Simulation summary

At the DFT (r2SCAN) level, ordered Cd0.5Zn0.5Se0.5S0.5 (R3m) shows a lattice thermal conductivity κ_a at 300 K from r2SCAN BTE calculations of 5.41 W/mK, a component of the lattice thermal conductivity tensor along b at 300 K (DFT-r2SCAN, BTE) of 5.41 W/mK, a lattice contribution to the c-axis thermal conductivity at 300 K from Boltzmann transport theory at the r2SCAN level of 5.89 W/mK, a cutoff MFP giving half of the total lattice thermal conductivity at 300 K by the BTE with the r2SCAN meta-GGA of 114.7 nm, a Tr(κ_L)/3 of the isotopically pure material at 300 K (BTE, r2SCAN functional) of 5.67 W/mK and a four-phonon scattering fraction for heat-carrying modes at 300 K from the Boltzmann transport equation with r2SCAN of 22.0 %. At the DFT (r2SCAN) level, MgSn2O5 (Cmcm) shows a lattice thermal conductivity κ_a at 300 K from r2SCAN BTE calculations of 11.54 W/mK, a component of the lattice thermal conductivity tensor along b at 300 K (DFT-r2SCAN, BTE) of 9.99 W/mK, a lattice contribution to the c-axis thermal conductivity at 300 K from Boltzmann transport theory at the r2SCAN level of 11.99 W/mK, a cutoff MFP giving half of the total lattice thermal conductivity at 300 K by the BTE with the r2SCAN meta-GGA of 99.6 nm, a Tr(κ_L)/3 of the isotopically pure material at 300 K (BTE, r2SCAN functional) of 11.29 W/mK and a four-phonon scattering fraction for heat-carrying modes at 300 K from the Boltzmann transport equation with r2SCAN of 9.1 %. At the DFT (r2SCAN) level, Sr6YAl(BO3)6 (R-3) shows a lattice thermal conductivity κ_a at 300 K from r2SCAN BTE calculations of 2.30 W/mK, a component of the lattice thermal conductivity tensor along b at 300 K (DFT-r2SCAN, BTE) of 2.30 W/mK, a lattice contribution to the c-axis thermal conductivity at 300 K from Boltzmann transport theory at the r2SCAN level of 2.57 W/mK, a cutoff MFP giving half of the total lattice thermal conductivity at 300 K by the BTE with the r2SCAN meta-GGA of 24.4 nm, a Tr(κ_L)/3 of the isotopically pure material at 300 K (BTE, r2SCAN functional) of 2.41 W/mK and a four-phonon scattering fraction for heat-carrying modes at 300 K from the Boltzmann transport equation with r2SCAN of 8.8 %. At the DFT (r2SCAN) level, CaSi2B2O8 (P-1) shows a lattice thermal conductivity κ_a at 300 K from r2SCAN BTE calculations of 4.50 W/mK, a component of the lattice thermal conductivity tensor along b at 300 K (DFT-r2SCAN, BTE) of 4.08 W/mK, a lattice contribution to the c-axis thermal conductivity at 300 K from Boltzmann transport theory at the r2SCAN level of 3.95 W/mK, a cutoff MFP giving half of the total lattice thermal conductivity at 300 K by the BTE with the r2SCAN meta-GGA of 10.6 nm, a Tr(κ_L)/3 of the isotopically pure material at 300 K (BTE, r2SCAN functional) of 4.16 W/mK and a four-phonon scattering fraction for heat-carrying modes at 300 K from the Boltzmann transport equation with r2SCAN of 7.4 %. At the DFT (r2SCAN) level, hexagonal perovskite Ba5Nb4O15 shows a lattice thermal conductivity κ_a at 300 K from r2SCAN BTE calculations of 2.92 W/mK, a component of the lattice thermal conductivity tensor along b at 300 K (DFT-r2SCAN, BTE) of 2.92 W/mK, a lattice contribution to the c-axis thermal conductivity at 300 K from Boltzmann transport theory at the r2SCAN level of 2.04 W/mK, a cutoff MFP giving half of the total lattice thermal conductivity at 300 K by the BTE with the r2SCAN meta-GGA of 22.7 nm, a Tr(κ_L)/3 of the isotopically pure material at 300 K (BTE, r2SCAN functional) of 2.63 W/mK and a four-phonon scattering fraction for heat-carrying modes at 300 K from the Boltzmann transport equation with r2SCAN of 8.9 %.